Formula & System & Functional & Remark & Binding energy to the surface (negative if bound) [eV] \\
\hline
AlH3(N(CH3)3) adsorbed on Rh(111) precovered with 1.3 hfac per nm² & 1.57 nm² cell, hfac: hexafluoroacetylacetonate & rev-vdW-DF2 & this method missed its lab check on clean surfaces; it may split as it lands & -4.63 \\